Calculated properties

[binary-encounter-Bethe (BEB) theory on G0W0 levels//ωB97X-D3(BJ)] gaseous MoF3(NH2), name: amidotrifluoromolybdenum (remark: not checked against measurements): total electron-impact ionization cross section at 70 eV = 10.6 Å², total electron-impact ionization cross section at 100 eV = 11.0 Å², total electron-impact ionization cross section at 200 eV = 9.71 Å², total electron-impact ionization cross section at 500 eV = 6.21 Å², total electron-impact ionization cross section at 1000 eV = 3.90 Å²
[B3LYP-D4/C-PCM with no outer waters] aqueous [La(C6H6O7)(H2O)7]⁺ ion, capped square antiprismatic, singlet, ligand bound by 2 carboxyl O, protonated at alcohol O and carboxyl O; ligand, in any protonation state: citrate: highest harmonic wavenumber = 3841 cm-1
[RPBE on r2SCAN geometries] Zr (P63/mmc), Mn migration by the interstitial mechanism (remark: the same calculation in r2SCAN missed its lab check): energy of the highest saddle above the substitutional guest = 1.11 eV
[HISS] monoclinic HfO2 (P21/c), vacancy of O next to a vacancy of O, on the O site with 4 Hf neighbours at a mean 2.20 Å and the O site with 3 Hf neighbours at a mean 2.08 Å, net spin 0 μB at charge +2 and 1 μB at charge +1, in a metastable form at charge +2 (remark: the pair isn't bound at some charges; the host also self-traps holes; such values missed their lab check): emission width at 0 K (hole capture at charge +1) = 0.46 eV
[r2SCAN with half a core hole] Ga-Zn-O in the amorphous phase (Ga:Zn at. ratio 5:1), O atom (neighbours Ga at 1.83 Å (which has 4 O), Ga at 1.96 Å (5 O), Ga at 1.97 Å (5 O)), quenched structure 7, no defects, broadening of 1 eV, energy axis shifted so the ZnO peak matches experiment (remark: such values missed their lab check; a learned potential made the glass): onset of the O K-edge absorption (where the cross-section reaches 0.25 Mb) = 532.12 eV, centroid of the O K-edge absorption (over 528 to 548 eV) = 539.47 eV, peak energy of the O K-edge absorption (1st of 3 peaks) = 534.6 eV, peak energy of the O K-edge absorption (2nd of 3 peaks) = 541.7 eV, peak energy of the O K-edge absorption (3rd of 3 peaks) = 544.5 eV
[r²SCAN] MgO (Fm-3m), Ga on Mg's site next to Li on Mg's site, in its lowest form at each charge (remark: not checked against measurements): relaxation volume (charge 0) = -2.0 Å³, slope of the formation energy with tensile biaxial strain in the (001) plane (charge 0, minimum over orientations) = 27 meV/%, slope of the formation energy with tensile biaxial strain in the (001) plane (charge 0, maximum over orientations) = 35 meV/%, slope of the formation energy with tensile strain under uniaxial stress along [110] (charge 0, minimum over orientations) = 13 meV/%, slope of the formation energy with tensile strain under uniaxial stress along [110] (charge 0, maximum over orientations) = 20 meV/%
[HSE06] cubic ZnS, substitutional Ru on the Zn site (Ru_{Zn}), μi = μi(pure element) for every species (remark: a hybrid suits this metal reservoir poorly; not checked against measurements): formation energy with Fermi level in mid gap = 3.00 eV, most stable charge with Fermi level in mid gap = 0.00 e, formation energy with Fermi level at valence band top (charge +2) = 1.18 eV, formation energy with Fermi level at valence band top (charge +1) = 1.69 eV, formation energy with Fermi level at valence band top (charge 0) = 3.00 eV, formation energy with Fermi level at valence band top (charge -1) = 5.15 eV
[HSE06] AlSb (F-43m), interstitial Mn (remark: a lower state may be missing; spin-orbit coupling matters here, and is left out; less sure for a partly filled d or f shell; this method missed its lab check): transition level above valence band (+2/+1) = 0.81 eV, transition level below conduction band (+2/+1) = 0.94 eV
[rev-vdW-DF2] alpha-cristobalite SiO2 (101) surface carrying 4.9 × 10¹⁴ single silanols/cm², band of the symmetric C-H stretch of CH3 bonded to Si (3 modes per cell) at the reacting site before the step O-SiMe3* + SiH2(NEt2)2 → O-SiH2(NEt2)* + SiMe3(NEt2) (earlier: SiMe3(NMe2) binds at O-H and loses NMe2 as HNMe2), supercell cross-section 1.6 nm² (remark: not checked against measurements): infrared intensity (per cell, field normal to the surface) = 2.5 km/mol
[DD-RSH-CAM] CdI2-type HfS2, substitutional Sr on the Hf site (Sr_{Hf}): transition level above valence band (+2/0) = 0.73 eV, transition level below conduction band (+2/0) = 1.34 eV, transition level above valence band (0/-2) = 0.97 eV, transition level below conduction band (0/-2) = 1.10 eV
[r²SCAN] interstitial H near the interface of SiO2 on Si0.5Ge0.5(001) strained to Si, 4.0 Å into the Si0.5Ge0.5 from interface 2, bonded to 2 Si at charge +1, bonded to 1 Si at charge -1 (remark: one site in one model; its depth differs with its charge; the same calculation in HSE06 missed its lab check): effective correlation energy U (charge 0) = -0.35 eV
[r2SCAN+rVV10] clean Mo(110) surface, gain peak (mostly the antisymmetric deformation of CH3 bonded to Al and Mo) in the infrared difference spectrum (after less before, reacting groups only, field normal to the surface, 20 cm-1 line width) of the step AlHMe2 → AlMe2* + H*, supercell cross-section 1.1 nm² (remark: not checked against measurements; the product may have lower forms): infrared intensity gained (per cell, as that of one line of the same height) = 2.8 km/mol
[harmonic transition-state theory on rev-vdW-DF2] the reaction CH4* → CH3* + H* on Si-terminated NbSi2(10-12) precovered with 3.9 Cl per nm², 1.53 nm² cell (remark: this method missed its lab check on clean surfaces' barriers): log10 of the forward rate constant in s⁻¹ (200 °C) = -4.1, log10 of the forward rate constant in s⁻¹ (300 °C) = -1.7, log10 of the forward rate constant in s⁻¹ (400 °C) = 0.0, log10 of the backward rate constant in s⁻¹ (300 °C, per site at unit coverages) = -0.9, log10 of the reaction probability per collision from the gas (300 °C, if the layer doesn't block it) = -13.0
[HSE06 ΔSCF on r2SCAN+rVV10 geometries] bare (-111) surface of monoclinic ZrO2, C atom (in C6H18HfN3; bonded to 3 H and N; one of 6 alike) of the adsorbed product of the step Hf(NMe2)4 → Hf(NMe2)3* + NMe2*, areal coverage of 0.75 per square nanometer (remark: not checked against measurements; the product may have lower forms): core-level C 1s binding-energy shift (relative to C bonded to 3 H and N in gaseous Hf(NMe2)4, a mean over 8 such atoms) = -0.14 eV
[HSE06] O interstitial in an amorphous Ga-Zn mixed oxide (Ga:Zn = 2:1 by moles of metal), mean over 3 sites with 1 Ga + 3 Zn around the defect's anion, Fermi level at the conduction band minimum, against ½O2 (remark: a learned potential made the glass; not checked against measurements, and a related check on crystals missed): formation energy (charge -2) = -2.16 eV
[r²SCAN] 4H-SiC (P6_3mc), Ti–N defect pair (Ti_{Si}–N_{i}), 4H, q = -1, Si site (4 × C at 1.88–1.89 Å) + C site (4 × Si at 1.88–1.90 Å) (remark: such values missed their lab check): initial-state C 1s binding-energy shift from the perfect crystal (one atom 1.5 Å from the defect's centre) = -0.93 eV, initial-state C 1s binding-energy shift from the perfect crystal (mean over 2 atoms 2.3 Å from the defect's centre) = -0.97 eV, initial-state Si 2p binding-energy shift from the perfect crystal (one atom 2.5 Å from the defect's centre) = -0.85 eV, initial-state C 1s binding-energy shift from the perfect crystal (one atom 2.8 Å from the defect's centre, the lower in value of 2 sorts there) = -1.09 eV, initial-state C 1s binding-energy shift from the perfect crystal (one atom 2.8 Å from the defect's centre, the higher in value of 2 sorts there) = -0.74 eV, initial-state Si 2p binding-energy shift from the perfect crystal (mean over 2 atoms 2.8 Å from the defect's centre) = -0.86 eV
[r2SCAN+rVV10] HBr on NH2/H-terminated AlN(10-10), one NH2 per top Al and one H per top N, undissociated, 1.08 molecules/nm² (remark: at best metastable, as a reacted form is lower in r2SCAN+rVV10): deformation energy of the surface = 0.01 eV, deformation energy of the adsorbate = 0.00 eV, interaction energy of the deformed adsorbate and surface = -0.25 eV, nonlocal dispersion term of the adsorption energy = -0.12 eV, zero-point energy change on adsorption = 0.03 eV, highest harmonic wavenumber of the adsorbate = 2562 cm-1
[ωB97M-V/C-PCM//B3LYP-D4] SiF-Si bond at a vertex of a ten-atom silicon cage with H caps, as on Si(111), under aqueous H2O2/HF oxidation, 3 more explicit waters, c(etchant) = 1 mol/L, etchant preassembled, oxidation in multiple steps (remark: this method missed its lab check): Gibbs energy of the reactant complex relative to the separated reactants (25 °C) = 31.0 kJ/mol, Gibbs energy of the first transition state relative to the separated reactants (Si-O forms and H transfer, 25 °C) = 89.1 kJ/mol, Gibbs energy of the second transition state relative to the separated reactants (Si-O forms, Si-Si breaks, O-O breaks and H transfer, 25 °C) = 99.3 kJ/mol, Gibbs energy of the product complex relative to the separated reactants (25 °C) = -477.9 kJ/mol
[harmonic transition-state theory on optB88-vdW//rev-vdW-DF2] reaction Ni(tmeda)Cl2* + Al(CH3)3* → Ni(tmeda)Cl* + Al(CH3)3Cl* on Ni(111), tmeda: tetramethylethylenediamine (remark: the same calculation in rev-vdW-DF2 missed its lab check on barriers; a bond is so stretched that an adsorbate may be little more than its pieces; the path may rise further; only an estimate, as no saddle converged): log10 of the backward rate constant in s⁻¹ (300 °C, per site at unit coverages) = 6.0
[ωB97X-D3(BJ)] gas-phase ligand-exchange reaction GaF3 + SiCl4 → GaClF2 + SiCl3F: Ga-Cl distance (new bond in the first product) = 2.09 Å, Ga-Cl Mayer bond order (new bond in the first product) = 1.22, Hirshfeld charge on the Ga in the first product = 0.72 e, Si-F distance (new bond in the second product) = 1.58 Å, Si-F Mayer bond order (new bond in the second product) = 1.18, Hirshfeld charge on the Si in the second product = 0.42 e
[ωB97M-V//ωB97X-D3(BJ)] YCl3 + HCOOH → Y(HCOO)Cl2 + HCl (gas-phase protonolysis) (remark: this method missed its lab check on transition metals' reaction enthalpies): reaction enthalpy at 298 K = -51.8 kJ/mol, Gibbs energy of reaction at 100 °C and 1 bar = -42.8 kJ/mol, Gibbs energy of reaction at 200 °C and 1 bar = -40.5 kJ/mol, Gibbs energy of reaction at 300 °C and 1 bar = -38.4 kJ/mol, Gibbs energy of reaction at 400 °C and 1 bar = -36.4 kJ/mol
[r2SCAN+rVV10] bare GaN(10-10), band of the rock of CH3 bonded to N (mixed with the antisymmetric N-C stretch of CH3 bonded to N; the 2nd highest in wavenumber of 3 such; 10 modes per cell) at the reacting site after the step Hf(NMe2)4 → Hf(NMe2)3* + NMe2*, 1.0 nm² cell (remark: the product may have lower forms): harmonic wavenumber (intensity-weighted mean) = 1142 cm-1, harmonic wavenumber with D in place of H = 946 cm-1
[PBEsol] a 4-atom Bi cluster on θ-TaN(0001), with a full layer of NH in the places of the next N, unreacted with the surface (remark: the same calculation in r2SCAN+rVV10 missed its lab check; an idealized termination): energy of the heaped or upright form less the flat-lying form = -1.62 eV
[HSE06] c-In2O3, Zn–Zr defect pair (Zn_{In}–Zr_{In}), charge +1, spin 1/2, on the In site with 6 O at a mean 2.19 Å and the In site with 6 O at a mean 2.19 Å, about C1 symmetry, nucleus: O with 1 Zn at 2.05 Å and 3 In at 2.19 to 2.24 Å, 2.86 Å from the atom with the most spin: isotropic ¹⁷O hyperfine coupling a = -4.10 MHz, axial ¹⁷O hyperfine coupling b (A∥ = a + 2b) = -7.43 MHz, quadrupole coupling eQVzz/h of ¹⁷O = -1.32 MHz, field-gradient asymmetry η = 0.44, net spin on the atom (in its Voronoi cell) = 0.040 electrons, net s spin on the atom (in its PAW sphere) = 0.001 electrons